Calculated properties

- adsorbate-free Pt(111), surface Pt atom (bonded to 9 Pt, and to Co of the adsorbate; level with the adsorbate-free surface's top heavy atom) beside the adsorbed product of the step CCTBA → CO* + C11H10Co2O5* (CCTBA dissociates at its Co-C bond), adsorbate coverage of 0.94 per nm²: RPBE ΔSCF on r²SCAN+rVV10 geometries (remark: its lab check passed, but had no case like this; the program warned about the relaxation's electronic state; the product may have lower forms) core-level Pt 4f7/2 binding energy (from the Fermi level, calibrated to one measured line) 70.94 eV, core-level Pt 4f7/2 binding-energy shift (relative to the substrate's own line) -0.12 eV
- adsorbate-free Rh(111), band of the scissor of CH2 bonded to C and two Rh (mixed with the antisymmetric deformation of CH3 bonded to C; one mode per cell) at the reacting site before the step Et* + H* → C2H6 (earlier: C2H6 dissociates at a bond to H), simulation cell of 1.0 nm²: rev-vdW-DF2 (remark: not checked against measurements) infrared intensity (per cell, field normal to the surface) 0.1 km/mol
- wurtzite ZnO [P63mc], Ag on Zn's site next to Na on Zn's site, in its lowest form at each charge: HSE (remark: the pair may not be bound; not checked against measurements) relaxation volume (charge -2, Fermi level at the valence band top) 12.7 Å³, relaxation volume (charge -2, Fermi level at the conduction band bottom) 7.5 Å³, slope of the formation energy with tensile biaxial strain in the (001) plane (charge -2, Fermi level at the valence band top) -131 meV/%, slope of the formation energy with tensile strain under uniaxial stress along [100] (charge -2, Fermi level at the valence band top) -37 meV/%
- uncovered (0001) surface of the hexagonal phase of La<sub>2</sub>O<sub>3</sub>, ordered monolayer of the alcohol C4H10O (R-OH → RO* + H*, R = butyl, H* on a surface anion), 2-molecule cell, 3.74 molecules/nm²: r²SCAN+rVV10 on rev-vdW-DF2 geometries (remark: this kind of calculation missed its lab check; such changes were mostly too negative; includes a rearrangement of the surface) change in work function on coating (the step in the vacuum level, with no band bending) -1.21 eV
- In-deficient site (V_In) with 3 H added, close to the a-HfO<sub>2</sub>/a-In<sub>2</sub>O<sub>3</sub> interface, depth in a-In<sub>2</sub>O<sub>3</sub> = 3.0 Å, relative to interface 1: TASK (remark: one site in one model; the glass itself may hold the carrier; the same calculation in HSE06 missed its lab check) transition level above valence band of amorphous In2O3 (+2/0) 0.40 eV
- amorphous Ga-Zn oxide (Ga:Zn = 5:1), Zn atom (bonded to 4 O; 3.65 Å from the defect) at interstitial H (charge +1; as a hydroxyl; nearest metals Ga at 2.5 Å, Ga at 2.6 Å, Ga at 3.1 Å, Ga at 3.4 Å and Ga at 3.5 Å): r²SCAN (remark: not checked against measurements; a learned potential made the glass; without the cell's charged background, about 0.2 eV higher per unit of positive charge; with the core hole its sign may differ) initial-state Zn 1s binding-energy shift (relative to its element's mean in the defect-free film) -0.03 eV, initial-state Zn 1s binding-energy shift (relative to the same atom without the defect) 0.05 eV
- monoclinic ZrO2 [P21/c], Sc on Zr's site next to a vacancy of O, charge 0, spin 1/2, on the O site with 3 Zr at a mean 2.09 Å, about C1 symmetry: HSE net spin on all the O atoms 0.30 electrons, net spin on all the Sc atoms 0.12 electrons, net spin on all the Zr atoms 0.57 electrons
- wurtzite GaN [P63mc], In on Ga's site next to a vacancy of Ga, charge -1, spin 1, about Cs symmetry, nucleus: Ga with 4 N at 1.92 to 1.95 Å, 1.93 Å from the atom with the most spin, mean of 2 alike: PBEsol on HSE06 geometries (remark: the sign means little, as η is near 1) quadrupole coupling eQVzz/h of ⁶⁹Ga -9.63 MHz
- gaseous IrHF3, name: trifluorohydridoiridium: G0W0@ωB97X-D3(BJ)//ωB97X-D3(BJ) (remark: not checked against measurements) binding energy of occupied level 1 (counted from the highest, with levels of like energy grouped) 11.0 eV, binding energy of occupied level 2 (counted from the highest, with levels of like energy grouped) 11.4 eV, binding energy of occupied level 3 (counted from the highest, with levels of like energy grouped) 11.9 eV, binding energy of occupied level 4 (counted from the highest, with levels of like energy grouped) 14.3 eV, binding energy of occupied level 5 (counted from the highest, with levels of like energy grouped) 15.0 eV, binding energy of occupied level 6 (counted from the highest, with levels of like energy grouped) 15.3 eV
- polar orthorhombic ZrO<sub>2</sub> (space group 29) with cation-site Tm at 12.5% and compensating O vacancies on 3.12% of the O sublattice, fully relaxed, single Zr<sub>28</sub>Tm<sub>4</sub>O<sub>62</sub> SQS: HSE06 on r²SCAN+rVV10 geometries (remark: not checked against measurements; 4f levels left out) calculated band gap (counting any defect levels) 5.13 eV
- 2×1 reconstructed Si<sub>0.5</sub>Ge<sub>0.5</sub>(100) surface, each dimer atom bearing one H, with O added at a density of 13.1 per square nanometre, recoil ejection of SiO2(OH)2 from the surface, kick along the outward normal to the group SiO2(OH)2 as a whole with ligands that it shared with its neighbours, which has 1 O-Ge and 1 O-Si bonds to the surface and whose Si lies 1.80 Å below the highest atom, 1.22 nm² cell at 0 K: RPBE on r²SCAN geometries (remark: not checked against measurements) frozen-atom removal energy (to take neutral SiO2(OH)2 far away with every atom frozen) 9.04 eV
- w-InN, point defect Mn<sub>In</sub>, each chemical potential set to the energy per atom of the pure element: HSE (remark: an unsure finite-size correction; a hybrid suits this metal reservoir poorly; not checked against measurements) formation energy with Fermi level in mid gap -0.46 eV, most stable charge with Fermi level in mid gap 2 e, formation energy with Fermi level at valence band top (charge +2) -1.14 eV, formation energy with Fermi level at valence band top (charge +1) -0.64 eV, formation energy with Fermi level at valence band top (charge 0) -0.02 eV
- Yb<sub>2</sub>(C<sub>5</sub>H<sub>5</sub>)<sub>4</sub>(NH<sub>2</sub>)<sub>2</sub>(s), molecular crystal, space group I222: rev-vdW-DF2 (remark: this method missed its lab check on differences between like compounds; melting and decomposition are ignored; this method overstates metal-organics' vapor pressures, on average over tenfold; this functional's sublimation energies depend on the pseudopotentials) log10 of the vapor pressure in Pa (25 °C) -9.0, log10 of the vapor pressure in Pa (200 °C) 0.3, log10 of the vapor pressure in Pa (250 °C) 1.8, log10 of the vapor pressure in Pa (300 °C) 3.1, sublimation temperature at a vapor pressure of 1 Torr 534 K
- pristine Ir(111) surface, reaction W(CO)6 → W(CO)5* + CO* (dissociative adsorption), surface supercell of 1.02 nm²: rev-vdW-DF2//r²SCAN+rVV10 (remark: not checked against measurements) reaction energy (from the separated reactants to the product, at the best site found) -3.36 eV
- pristine RuAl(110), C atom (bonded to 3 C, and to Ru of the surface) of intact adsorbed Pt(MeCp)Me3, adsorbate coverage of 1.00 per nm²: r²SCAN ΔSCF on r²SCAN+rVV10 geometries (remark: not checked against measurements; partly dissociated, with a bond stretched by over 18%; at best metastable, as a reacted form is lower) core-level C 1s binding-energy shift (relative to C bonded to 3 C and Pt in gaseous Pt(MeCp)Me3, after adding the adsorbate-free surface's work function) -1.81 eV, initial-state part of the C 1s shift (relative to C bonded to 3 C and Pt in gaseous Pt(MeCp)Me3, after adding the adsorbate-free surface's work function) 0.61 eV
- clean p(2×2)-reconstructed Ge(100) surface with asymmetric (buckled) dimers after uptake of 12.5 I atoms/nm², cell area 1.28 nm²: r²SCAN+rVV10 (remark: a lower structure may exist; a rebuilt layer, which a real surface needn't reach; this method missed its lab check on level shifts) highest occupied level of the slab's upper half (relative to vacuum) -5.78 eV, lowest unoccupied level of the slab's upper half (relative to vacuum) -5.18 eV
- α-cristobalite SiO2(101) with 4.9 single silanols per nm², band of the Mo-N stretch of N bonded to two C and Mo (3 modes per cell) at the reacting site after the step O-H* + Mo(NMe2)4 → O-Mo(NMe2)3* + HNMe2, 1.6 nm² cell: GGA-PBEsol (remark: not checked against measurements; the product may have lower forms; less sure, as it couples to atoms that were held; rough, from few k-points) infrared intensity (per cell, summed over both in-plane directions) 65 km/mol
- amorphous HfO2 with 6.7 OH per nm², C atom (bonded to 3 H and C; one of 3 alike) of intact adsorbed tBuOH, coverage 0.84 per nm²: r²SCAN ΔSCF on r²SCAN+rVV10 geometries (remark: its lab check passed, but had no case like this; one small patch, and a learned potential made the glass) core-level C 1s binding energy (from the vacuum level of the adsorbate-free surface, calibrated to one measured line) 289.76 eV
- decomposition of surface-bound (CH3)2NNH2 to surface-bound CH3N(CH2)NH2 and H on Ru(0001) with 4.9 coadsorbed C2H5 per nm², slab cell with a surface area of 1.02 nm²: harmonic transition-state theory on optB88-vdW//rev-vdW-DF2 (remark: the same calculation in rev-vdW-DF2 missed its lab check on clean surfaces' barriers; the layer has a lower arrangement that the search missed; the search may have missed a lower arrangement of the layer; may be too fast, as any rise to the separated fragments isn't counted) log10 of the forward rate constant in s⁻¹ (200 °C) 4.4, log10 of the forward rate constant in s⁻¹ (300 °C) 5.7, log10 of the forward rate constant in s⁻¹ (400 °C) 6.7
- gaseous ScMe2(OH), name: hydroxodimethylscandium: binary-encounter-Bethe (BEB) theory on G0W0 levels//ωB97X-D3(BJ) (remark: not checked against measurements) total electron-impact ionization cross section at 70 eV 13.3 Å², total electron-impact ionization cross section at 100 eV 12.9 Å², total electron-impact ionization cross section at 200 eV 10.2 Å², total electron-impact ionization cross section at 500 eV 6.01 Å², total electron-impact ionization cross section at 1000 eV 3.65 Å²
- vacuum-separated ZrO<sub>2</sub> (-111) slab containing 6 cation layers and constructed from the monoclinic structure (space group P21/c), 2×1 surface cell, unpassivated surfaces, 2 La_Zr and 1 V_O per 89 Å² supercell, dopants in the first (outermost) cation layer: r²SCAN+rVV10 (remark: this method missed its lab check) segregation energy from the film's middle (negative if favorable) -1.705 eV per La
- amorphous In-Ga-Zn oxide (In:Ga:Zn = 5:1:3), O atom (bonded to 2 In and 2 Zn at 1.99 to 2.28 Å), defect-free, quenched sample 5: r²SCAN with semicore states (remark: such values missed their lab check; a learned potential made the glass) quadrupole coupling C_Q of ¹⁷O -1.56 MHz
- bare InP(110), etch step *In + *PH2 + HF(g) → *In-F + PH3(g) (HF turning PH2 into PH3; once the site has reacted with 2 HF), 1.47 nm² cell: r²SCAN+rVV10 change in the cell's outward dipole (after the step, with any gaseous product gone, from the surface before the step) -0.29 e Å
- Na<sub>2</sub>Si<sub>2</sub>O<sub>5</sub> in non-crystalline form, reaction Si-O + HF → Si-F + H-O of one molecule with one Si-O bond, site selected as typical, Si–O distance 1.61 Å, first shell of 4 O for the attacked Si and 2 Si for the leaving O, Si–O–Si = 162°: r²SCAN+rVV10 (remark: a learned potential made the glass; other bonds change too; leaves out any barrier to the bond's final parting; a higher saddle may lie on the way) zero-point correction to the transition-state energy (relative to the free gas and the empty glass) 0.05 eV